DFT (r2SCAN) gives a Zn atom (bonded to 4 O at 1.94 to 1.98 Å) in indium zinc oxide (amorphous, 1 In per 3 Zn) (undefected host, quenched structure no. 1) (remark: such values missed their lab check; a learned potential made the glass) a ⁶⁷Zn quadrupole coupling C_Q (eQV_zz/h) of -10.9 MHz and a quadrupolar asymmetry parameter η_Q of 0.72.
HSE06 on r2SCAN geometries predicts that a Zn atom (bonded to 4 O; 3.92 Å from the defect) at an O vacancy (charge 0; the missing O was bonded to 1 In, 1 Ga and 2 Zn; nearest metals Ga at 1.7 Å, Zn at 1.7 Å, In at 2.6 Å, Zn at 2.8 Å and Ga at 3.7 Å) in a-InGaZnO₄ (cooling rate 3 K/ps) (remark: such values missed their lab check; a learned potential made the glass) has a ⁶⁷Zn quadrupole coupling C_Q (eQV_zz/h) of 23.1 MHz.
LAK on r2SCAN geometries predicts that a Zn atom (bonded to 6 O; to 5 O without the defect; 2.45 Å from the defect) at interstitial H (charge -1; as a hydroxyl; nearest metals Zn at 2.5 Å, In at 2.6 Å, In at 2.6 Å, Ga at 2.7 Å and Zn at 2.9 Å) in In-Ga-Zn oxide (amorphous, 5:1:6 metal atomic ratio) (remark: such values missed their lab check; a learned potential made the glass; it may ionize in a larger cell; metals trap two of the electrons, and in HSE06 such forms are almost never as stable as charge +1) has a ⁶⁷Zn quadrupole coupling C_Q (eQV_zz/h) of 4.9 MHz.
r2SCAN with semicore states gives a Zn atom (bonded to 5 O at 2.00 to 2.24 Å) in In-Ga-Zn oxide (amorphous, 1:1:4 metal atomic ratio) (undefected host, quenched structure no. 1) (remark: such values missed their lab check; a learned potential made the glass) a ⁶⁷Zn quadrupole coupling C_Q (eQV_zz/h) of 14.2 MHz.
LAK on r2SCAN geometries predicts that a Zn atom (bonded to 4 O; 3.71 Å from the defect) at interstitial H (charge -1; as a hydroxyl; nearest metals Ga at 2.4 Å, Ga at 2.5 Å, Zn at 2.6 Å, Zn at 2.7 Å and In at 2.8 Å) in In-Ga-Zn oxide (amorphous, 1:3:2 metal atomic ratio) (remark: such values missed their lab check; a learned potential made the glass; metals trap two of the electrons, and in HSE06 such forms are almost never as stable as charge +1) has a ⁶⁷Zn quadrupole coupling C_Q (eQV_zz/h) of -16.2 MHz.
LAK on r2SCAN geometries gives a Zn atom (bonded to 4 O; 3.26 Å from the defect) at an O vacancy holding one H (charge +1; as H on metal; the missing O was bonded to 3 In and 1 Zn; nearest metals In at 2.0 Å, In at 2.3 Å, In at 2.5 Å, Zn at 2.6 Å and Zn at 2.6 Å) in indium zinc oxide (amorphous, 1 In per 1 Zn) (remark: such values missed their lab check; a learned potential made the glass) a ⁶⁷Zn quadrupole coupling C_Q (eQV_zz/h) of -19.9 MHz.
DFT (r2SCAN) gives a Zn atom (bonded to 4 O at 1.89 to 2.13 Å) in In-Ga-Zn oxide (amorphous, 1:1:2 metal atomic ratio) (undefected host, quenched structure no. 3) (remark: such values missed their lab check; a learned potential made the glass) a ⁶⁷Zn quadrupole coupling C_Q (eQV_zz/h) of 24.6 MHz and a quadrupolar asymmetry parameter η_Q of 0.42.
DFT (r2SCAN) gives a Zn atom (bonded to 4 O at 1.88 to 2.01 Å) in gallium zinc oxide (amorphous, 1 Ga per 1 Zn) (undefected host, quenched structure no. 2) (remark: such values missed their lab check; a learned potential made the glass) a ⁶⁷Zn quadrupole coupling C_Q (eQV_zz/h) of -19.3 MHz and a quadrupolar asymmetry parameter η_Q of 0.62.
LAK on r2SCAN geometries predicts that a Zn atom (bonded to 4 O; 3.31 Å from the defect) at an O vacancy holding one H (charge +1; as H on metal; the missing O was bonded to 2 Ga and 2 Zn; nearest metals Ga at 1.9 Å, Zn at 2.1 Å, Zn at 2.5 Å, Ga at 3.0 Å and Zn at 3.1 Å) in In-Ga-Zn oxide (amorphous, 1:3:6 metal atomic ratio) (remark: such values missed their lab check; a learned potential made the glass) has a ⁶⁷Zn quadrupole coupling C_Q (eQV_zz/h) of 25.6 MHz.
LAK on r2SCAN geometries gives a Zn atom (bonded to 5 O; 3.22 Å from the defect) at interstitial H (charge -1; as H on metal; nearest metals In at 1.9 Å, In at 1.9 Å, Ga at 2.8 Å, Ga at 2.9 Å and In at 3.2 Å) in amorphous In-Ga-Zn oxide (In:Ga:Zn = 4:2:3) (remark: such values missed their lab check; a learned potential made the glass; usually not the lowest form at this charge) a ⁶⁷Zn quadrupole coupling C_Q (eQV_zz/h) of 14.7 MHz.
HSE06 on r2SCAN geometries predicts that a Zn atom (bonded to 4 O; 3.39 Å from the defect) at interstitial H (charge -1; as a hydroxyl; nearest metals Zn at 2.4 Å, Zn at 2.4 Å, In at 2.7 Å, In at 2.7 Å and Ga at 2.7 Å) in amorphous In-Ga-Zn oxide (In:Ga:Zn = 5:1:3) (remark: such values missed their lab check; a learned potential made the glass; it may ionize in a larger cell; metals trap two of the electrons, and in HSE06 such forms are almost never as stable as charge +1) has a ⁶⁷Zn quadrupole coupling C_Q (eQV_zz/h) of -19.1 MHz.
HSE06 on r2SCAN geometries predicts that a Zn atom (bonded to 5 O; 2.15 Å from the defect) at an O vacancy holding two H (charge +2; as one H on metal and a hydroxyl; the missing O was bonded to 1 In and 3 Zn; nearest metals Zn at 1.7 Å, Zn at 2.2 Å, Zn at 2.2 Å, In at 2.5 Å and Zn at 3.0 Å) in In-Ga-Zn oxide (amorphous, 2:1:3 metal atomic ratio) (remark: such values missed their lab check; a learned potential made the glass) has a ⁶⁷Zn quadrupole coupling C_Q (eQV_zz/h) of -24.8 MHz.